compound, system, method, remark, result
amorphous In-Ga-Zn oxide (In:Ga:Zn = 3:1:1), "O atom (of a hydroxyl; neighbours In at 2.12 Å (which has 6 O), In at 2.28 Å (5 O); H at 0.984 Å; 0.98 Å from the defect) at interstitial H (charge -1; as a hydroxyl; nearest metals Ga at 2.4 Å, In at 2.5 Å, In at 2.6 Å, Ga at 2.9 Å and In at 3.1 Å)", LAK on r2SCAN geometries, "such values missed their lab check; a learned potential made the glass; it may ionize in a larger cell; metals trap two of the electrons, and in HSE06 such forms are almost never as stable as charge +1; includes a lasting rearrangement of the glass; the sign means little, as η is near 1", quadrupole coupling C_Q of ¹⁷O -4.74 MHz; field-gradient asymmetry η 0.84
amorphous InGaZnO_x (In/Ga/Zn molar ratio 1/3/6), "O atom (neighbours Ga at 1.84 Å (which has 4 O), Zn at 1.96 Å (3 O), Zn at 2.09 Å (5 O), Zn at 2.23 Å (4 O); 2.83 Å from the defect) at an O vacancy holding one H (charge +1; as H on metal; the missing O was bonded to 1 Ga and 3 Zn; nearest metals Ga at 1.8 Å, Zn at 2.0 Å, Zn at 2.3 Å, Zn at 2.8 Å and Ga at 3.4 Å)", LAK on r2SCAN geometries, such values missed their lab check; a learned potential made the glass, quadrupole coupling C_Q of ¹⁷O -3.43 MHz; field-gradient asymmetry η 0.57
amorphous ternary oxide containing gallium and zinc in a mole ratio of 1 to 2, "O atom (neighbours Ga at 1.89 Å (which has 4 O), Zn at 1.99 Å (4 O), Zn at 2.00 Å (4 O), Zn at 2.05 Å (4 O); 3.89 Å from the defect) at an O vacancy holding one H (charge +1; as H on metal; the missing O was bonded to 1 Ga and 3 Zn; nearest metals Ga at 1.8 Å, Zn at 2.3 Å, Zn at 2.4 Å, Zn at 2.5 Å and Zn at 3.6 Å)", HSE06 on r2SCAN geometries, such values missed their lab check; a learned potential made the glass, quadrupole coupling C_Q of ¹⁷O -2.20 MHz; field-gradient asymmetry η 0.06
amorphous ternary oxide containing gallium and zinc in a mole ratio of 5 to 1, "O atom (bonded to 2 Ga and 1 Zn; 3.67 Å from the defect) at an O vacancy (charge +2; the missing O was bonded to 2 Ga and 1 Zn; nearest metals Zn at 2.1 Å, Ga at 2.4 Å, Ga at 2.6 Å, Ga at 2.9 Å and Ga at 3.2 Å)", LAK on r2SCAN geometries, such values missed their lab check; a learned potential made the glass, quadrupole coupling C_Q of ¹⁷O -4.20 MHz
amorphous Ga2O3, "O atom (bonded to 3 Ga at 1.90 to 1.95 Å), defect-free, quenched sample 8", r2SCAN with semicore states, such values missed their lab check; a learned potential made the glass, quadrupole coupling C_Q of ¹⁷O 6.15 MHz
amorphous ternary oxide containing indium and zinc in a mole ratio of 2 to 1, "O atom (bonded to 3 In at 2.02 to 2.12 Å), no defects, quench #5", r2SCAN with semicore states, such values missed their lab check; a learned potential made the glass, quadrupole coupling C_Q of ¹⁷O 4.66 MHz
amorphous InGaZnO_x (In/Ga/Zn molar ratio 1/4/1), "O atom (bonded to 2 Ga and 1 Zn at 1.83 to 1.99 Å) (the higher in coupling of 2 such), no defects, quench #7", LAK on r2SCAN geometries, such values missed their lab check; a learned potential made the glass, quadrupole coupling C_Q of ¹⁷O 5.87 MHz
amorphous InGaZnO_x (In/Ga/Zn molar ratio 3/2/1), "O atom (bonded to 3 In and 1 Zn; to 3 In without the defect; 2.51 Å from the defect) at an O vacancy holding one H (charge -1; as H on metal; the missing O was bonded to 1 In, 1 Ga and 1 Zn; nearest metals Zn at 1.9 Å, Ga at 1.9 Å, In at 2.2 Å, Ga at 3.2 Å and In at 3.7 Å)", DFT-r2SCAN, "such values missed their lab check; a learned potential made the glass; metals trap two of the electrons, and in HSE06 such forms are almost never as stable as charge +1", quadrupole coupling C_Q of ¹⁷O 3.12 MHz; field-gradient asymmetry η 0.21
amorphous ternary oxide containing indium and gallium in a mole ratio of 2 to 1, "O atom (bonded to 3 In and 1 Ga; 3.66 Å from the defect) at an O vacancy (charge +2; the missing O was bonded to 2 In and 1 Ga; nearest metals In at 2.2 Å, In at 2.2 Å, Ga at 2.9 Å, In at 3.1 Å and Ga at 3.2 Å)", HSE06 on r2SCAN geometries, such values missed their lab check; a learned potential made the glass, quadrupole coupling C_Q of ¹⁷O -2.93 MHz
amorphous InGaZnO_x (In/Ga/Zn molar ratio 1/1/4), "O atom (bonded to 1 In and 3 Zn; 2.87 Å from the defect) at interstitial H (charge -1; as a hydroxyl; nearest metals Zn at 2.5 Å, Zn at 2.7 Å, Zn at 2.8 Å, Zn at 2.8 Å and Ga at 3.0 Å)", HSE06 on r2SCAN geometries, "such values missed their lab check; a learned potential made the glass; metals trap two of the electrons, and in HSE06 such forms are almost never as stable as charge +1", quadrupole coupling C_Q of ¹⁷O -2.04 MHz
amorphous In-Ga-Zn oxide (In:Ga:Zn = 5:1:6), "O atom (bonded to 2 In and 2 Zn; 3.33 Å from the defect) (the lower in coupling of 2 such) at an O vacancy (charge +2; the missing O was bonded to 2 In and 2 Zn; nearest metals In at 2.2 Å, Zn at 2.5 Å, Zn at 2.5 Å, Zn at 2.9 Å and Zn at 3.2 Å)", HSE06 on r2SCAN geometries, such values missed their lab check; a learned potential made the glass; includes a lasting rearrangement of the glass, quadrupole coupling C_Q of ¹⁷O -2.54 MHz
amorphous ternary oxide containing indium and zinc in a mole ratio of 1 to 5, "O atom (bonded to 4 Zn; 3.16 Å from the defect) at an O vacancy holding one H (charge -1; as H on metal; the missing O was bonded to 1 In and 3 Zn; nearest metals Zn at 1.6 Å, Zn at 1.9 Å, In at 2.1 Å, Zn at 2.5 Å and Zn at 3.1 Å)", DFT-r2SCAN, "such values missed their lab check; a learned potential made the glass; it may ionize in a larger cell; metals trap two of the electrons, and in HSE06 such forms are almost never as stable as charge +1", quadrupole coupling C_Q of ¹⁷O 3.13 MHz; field-gradient asymmetry η 0.64